Simulation summary

hydroxylated α-cristobalite SiO₂(101) (single silanols, 4.9 OH/nm²), band of the Si-O stretch of OH bonded to Si (mixed with the bend of OH bonded to Si; motion of the slab's own bonds; the higher in wavenumber of 2 such; one mode per cell) at the reacting site before the step O-SiMe3* + ZrCp(NMe2)3 → O-Zr(C5H5)(NMe2)2* + SiMe3(NMe2) (earlier: SiMe3(NMe2) binds at O-H and loses NMe2 as HNMe2), cell covering 1.6 square nanometres
functional: r2SCAN+rVV10
remark: not checked against measurements
infrared intensity (per cell, field normal to the surface): 2.4 km/mol